Neutral interstitial N in 3C-aluminium nitride (54 atoms/cell) was studied in PBE, where its computed width of the largest electronic gap close to EF equals 1.067 eV and its computed HOMO-LUMO gap equals 0.918 eV. As measured, undoped AlN (zincblende, F-43m) has a band gap of 5.34 eV. A F substitutional on O (next to 2 Si) in SnSiO4 (No. 65) (12.5% F doping, +1% biaxial strain in the (001) plane ({001} in the parent tetragonal cell)) was studied in PBEsol, where its a equals 6.338 angstrom, its lattice parameter b equals 6.502 angstrom, its c-axis length equals 3.079 angstrom, its ⟨d⟩ from the doped site to its 2 NNs equals 1.980 angstrom and its volume change per atom equals 4.788 %. a VNbO5(010) slab (No. 8) (5.6-Å-thick slab) was studied in HSE06, where its computed bandgap equals 3.13 eV. Within PBEsol, a MoWGeSi3(110) slab (No. 99) (9.1-Å-thick slab) is found to have a mean NN distance of 2.528 angstrom, a distance between the top and bottom atomic planes of the slab of 7.191 angstrom and a minimum distance between any two atoms of 2.476 angstrom. Within PBE, the (0001) surface of Y2O3 (R-3c) (7.6 Å film) is found to have an ionization potential (IP) of 3.99 eV. Within PBE, a neutral vacancy on the Cu sublattice in Al4CuIr (No. 166) (24 atoms/cell) is found to have an electronic DOS in a window of about ±0.4 eV centered on the Fermi energy of 0.374 states/eV per atom. Within PBEsol, a neutral vacancy on the Bi sublattice in a sheet of InBiBr6 (with +2.4% equibiaxial in-plane strain applied to a 32-atom cell) is found to have a net spin magnetisation per cell of 3 μ_B and a maximum site-projected spin moment of 0.366 μ_B. Neutral interstitial Cd in In4CdZnO8 (No. 216) (28-atom supercell, referenced to the pure elements) was studied in LDA (remark: doubtful: it includes the strain energy of another functional's geometry), where its energy of formation equals 2.46 eV.